According to ωB97X-D3(BJ), gaseous PtBr4⁻ (doublet, anion of: platinum tetrabromide) has a min. Pt-Br distance (centre to ligand) of 2.365 Å, a longest Pt–Br distance from the central atom to a ligand of 2.441 Å, a smallest angle between two Pt–Br bonds at the same Pt atom of 90 deg and a θ_max(Br–Pt–Br) of 177 deg.